crystal; case; method; remark; Morse-corrected vibrational frequency [1/cm]
α-quartz SiO2(10-10) with 7.6 vicinal SiOH/nm²; band of the O-H stretch of weakly hydrogen-bonded OH bonded to Si (one mode per cell) at the reacting site before the step O-H* + SiMe3(NMe2) → O-SiMe3* + HNMe2, A_cell = 1.3 nm²; r2SCAN+rVV10; "such values missed their lab check in r2SCAN+rVV10; rough for a hydrogen-bonded group"; 3426